Computed values

Formula, System, Method, Shortest distance from the molecule's H to the surface's Cu [Å], Height of the precursor's Ta above the undisturbed layer's top heavy atom [Å], Net Bader charge of the adsorbed molecule [e]
bare Cu(111) surface, "pentakis(dimethylamido)tantalum adsorbed on a full inhibitor layer of acetylacetone (enol) (bound by Hacac → C5H7O2* + ½ H2; 2.7 per nm²), less one molecule per cell,, surface cell area 1.48 nm²", r²SCAN+rVV10, 2.56, 2.3, -0.02